Computed values

- V_O defect in amorphous In-Ga-Zn oxide, In/Ga/Zn = 5/1/6, 162-atom sample no. 3, Fermi level at the conduction band minimum, against ½O2: r2SCAN (remark: a learned potential made the glass; not checked against measurements; corrected for the glass's own relaxation) E_f + E_m (lowest formation energy, long-range migration barrier), q = +2 2.64 eV
- dissociative ionization of gas-phase COBr2 by electron impact to give COBr⁺ + Br + 2e⁻: ωB97M-V//ωB97X-D3(BJ) (remark: not checked against measurements) thermochemical reaction threshold ΔE(0 K) 10.61 eV
- gaseous ReBr3⁻, sextet, anion of: rhenium tribromide: ωB97X-D3(BJ) harmonic wavenumber of normal mode 2 of 6 in order of increasing frequency 15 cm-1, harmonic wavenumber of normal mode 3 of 6 in order of increasing frequency 49 cm-1, harmonic wavenumber of normal mode 4 of 6 in order of increasing frequency 193 cm-1, harmonic wavenumber of normal mode 5 of 6 in order of increasing frequency 206 cm-1, harmonic wavenumber of normal mode 6 of 6 in order of increasing frequency 213 cm-1
- reaction SiHOC(CH3)(CHC(CH3)(O))* → SiOC(CH3)(CHC(CH3)(O))* + H* on Ni/Si-terminated NiSi(010) (axes b < a < c): harmonic transition-state theory on rev-vdW-DF2 (remark: this method missed its lab check on barriers) log10 of the forward rate constant in s⁻¹ at 200 °C 9.6, log10 of the forward rate constant in s⁻¹ at 300 °C 10.3, log10 of the forward rate constant in s⁻¹ at 400 °C 10.8, common logarithm of the rate constant of the back reaction in s⁻¹ per site, at 300 °C and unit coverages 7.9